We ran r2SCAN+rVV10 and r2SCAN on monoclinic ZnPSeS₂ (C2/m) and found that its strongest infrared line is 561 cm-1, its strongest infrared line's intensity is 481 km/mol, its total infrared intensity is 1561 km/mol and its highest polar longitudinal frequency is 590 cm-1. We ran r²SCAN on rhombohedral BaSrCr₂O₈ (R3̄) and found that its strongest infrared line is 906 cm-1, its strongest infrared line's intensity is 3465 km/mol, its total infrared intensity is 5658 km/mol and its highest polar longitudinal frequency is 984 cm-1.